According to HSE06, NbV3O8 (P2/m) has a calculated band gap E_g of 1.90 eV.

At the HSE06 level, Na₂CN₂ (C2/m) shows a calculated band gap E_g of 4.52 eV.

At the r²SCAN0 level, Sr₇Zr₈Sb(BO₃)₁₆ (P1) shows a calculated band gap E_g of 3.44 eV.

At the HSE06 level, Cu₂InAlTe₄ (I4̄) shows a calculated band gap E_g of 1.54 eV.